1. ZnMg<sub>5</sub>S<sub>2</sub>Se<sub>2</sub>Te<sub>2</sub> [P1]: PBEsol highest zone-centre vibration of the computed cell 335.0 cm⁻¹, energy of mixing from Zn3SSeTe and Mg3SSeTe in the Cm structure 15.31 meV/atom, hole mass (harmonic mean over directions) 0.665 m_e
2. K3OI [P4/mmm]: PBEsol highest zone-centre vibration of the computed cell 273.2 cm⁻¹
3. As2S2Se [Pnnm]: PET-OMat-S (machine-learned potential) highest zone-centre vibration of the computed cell 323.1 cm⁻¹
4. Ca<sub>4</sub>PBiBrCl [P2/m]: HSE06 highest zone-centre vibration of the computed cell 263.4 cm⁻¹
5. NaMg2InSe2S2 [Fmm2]: r²SCAN highest zone-centre vibration of the computed cell 326.4 cm⁻¹, energy of mixing from NaMg2InSe4 and NaMg2InS4 in the I-42m structure 3.890 meV/atom
6. Cd<sub>6</sub>Se<sub>3</sub>Te<sub>2</sub>S [P31m]: HSE06 highest zone-centre vibration of the computed cell 264.4 cm⁻¹, energy of mixing from Cd2SeTe and Cd2SeS in the P3m1 structure -3.179 meV/atom
7. SrCaAuSb [I-4m2]: SOGGA highest zone-centre vibration of the computed cell 191.2 cm⁻¹, energy of mixing from Sr2AuSb and Ca2AuSb in the Fm-3m structure 13.17 meV/atom
8. GaAl<sub>3</sub>N<sub>3</sub>As [Cm]: PET-OMat-S (machine-learned potential) highest zone-centre vibration of the computed cell 612.2 cm⁻¹, energy of mixing from Ga4N3As and Al4N3As in the Cm structure -28.38 meV/atom
9. chalcopyrite SnMgP<sub>2</sub>: r²SCAN highest zone-centre vibration of the computed cell 364.6 cm⁻¹
10. ZnSe [P6<sub>2</sub>22]: rVV10 highest zone-centre vibration of the computed cell 213.1 cm⁻¹
11. HfTi2O6 [C2]: r²SCAN highest zone-centre vibration of the computed cell 815.3 cm⁻¹, energy of mixing from HfO2 and TiO2 in the C2/m structure 20.47 meV/atom
12. Al<sub>6</sub>Mn<sub>3</sub>VNb<sub>2</sub> [Imm2]: HSE06 highest zone-centre vibration of the computed cell 432.1 cm⁻¹, energy of mixing from VMnAl2 and NbMnAl2 in the F-43m structure 0.937 meV/atom
13. Al<sub>2</sub>Ga<sub>2</sub>P<sub>3</sub>As [Fmm2]: r²SCAN highest zone-centre vibration of the computed cell 436.4 cm⁻¹
14. Al<sub>2</sub>MgS<sub>4</sub> [P-42m]: PBEsol highest zone-centre vibration of the computed cell 485.0 cm⁻¹
15. Rb2KInI2Br2 [P2/m]: r²SCAN highest zone-centre vibration of the computed cell 130.3 cm⁻¹, energy of mixing from Rb2KInBr4 and Rb2KInI4 in the P2/m structure 15.34 meV/atom
16. ZnMnTe<sub>2</sub> [P-4m2]: r²SCAN+rVV10 highest zone-centre vibration of the computed cell 225.4 cm⁻¹, largest spin moment on one atom 4.280 μB
17. ordered Cu<sub>4</sub>Sn<sub>0.5</sub>Si<sub>0.5</sub> [P4/m]: HSE06 highest zone-centre vibration of the computed cell 276.2 cm⁻¹, energy of mixing from Cu4Si and Cu4Sn in the I4/m structure 3.827 meV/atom
18. ZnTlF3 [Pm-3m]: PBEsol highest zone-centre vibration of the computed cell 468.9 cm⁻¹
19. Rb<sub>3</sub>ClBr<sub>2</sub> [Immm]: HSE12 highest zone-centre vibration of the computed cell 117.7 cm⁻¹
20. elpasolite InAgCs<sub>2</sub>Cl<sub>6</sub>: r²SCAN highest zone-centre vibration of the computed cell 282.5 cm⁻¹
21. Co<sub>2</sub>CaSi<sub>2</sub> [I4/mmm]: PET-OMat-S (machine-learned potential) highest zone-centre vibration of the computed cell 380.5 cm⁻¹
22. M-type TaLuO<sub>4</sub> [C2/c]: r²SCAN highest zone-centre vibration of the computed cell 824.2 cm⁻¹
23. Ca<sub>2</sub>LiNaAsP [Pmm2], superlattice, 1/1 stacking: r²SCAN highest zone-centre vibration of the computed cell 314.4 cm⁻¹
24. Al<sub>4</sub>In<sub>2</sub>Ag<sub>3</sub>Li<sub>3</sub>Se<sub>12</sub> [I-4]: HSE06 highest zone-centre vibration of the computed cell 384.6 cm⁻¹, energy of mixing from Ag3InAl2Se6 and Li3InAl2Se6 in the I-4 structure -2.474 meV/atom